CdAs (Pbca): calculated and measured properties

### Density
| source | value | notes |
|---|---|---|
| r2SCAN+rVV10 | 6.61 g/cm³ | calculated |
| DFT (PBE) | 6.285 g/cm³ | calculated |
| r2SCAN meta-GGA | 6.49 g/cm³ | calculated |
| r2SCAN+D4 | 6.59 g/cm³ | calculated |
| DFT (PBEsol) | 6.703 g/cm³ | calculated |
| lab | 6.63 g/cm³ | orthorhombic |